Within r2SCAN with HSE06 band edges, a F atom occupying an O lattice site in β-lithium orthophosphate in Pmn2_1, #31 (site 2a at 0 0.82 0.83, in the growth that favours it most) (remark: further charges may be stable) is found to have a midgap formation energy of 1.54 eV. Within r2SCAN with HSE06 band edges, interstitial O in Y2OS2 in P21/c (in the growth that favours it most) is found to have a midgap formation energy of 1.81 eV. A Sm atom occupying a Bi lattice site in Bi2MgO4 in C2/m, #12 (in the growth that favours it most) was studied in r2SCAN with HSE06 band edges, where its midgap formation energy equals 0.88 eV. Within r2SCAN with HSE06 band edges, Si on As's site in B6As in R-3m (in the growth that favours it most) is found to have a midgap formation energy of -0.41 eV. A vacant Sr site in Sr6TiO8 in Fm-3m, #225 (in the growth that favours it most) was studied in r2SCAN with HSE06 band edges, where its midgap formation energy equals 0.34 eV. Within r2SCAN+rVV10 with HSE06 band edges, an Al atom occupying a Zn lattice site in AgZnGaTe3 in Cm, #8 (in the growth that favours it most) is found to have a midgap formation energy of 0.48 eV. Within r2SCAN+rVV10 with HSE06 band edges, B on C's site in C22H14 in P21 (site 2a at 0.18 0.66 0.23, in equilibrium with the phases into which the crystal would decompose) is found to have a midgap formation energy of 1.33 eV. A Se-on-Ga antisite defect in defect chalcopyrite zinc selenogallate in I-4, #82 (site 2b at 0 0 0.5, in the growth that favours it most) was studied in r2SCAN with HSE06 band edges (remark: further charges may be stable), where its midgap formation energy equals 1.74 eV.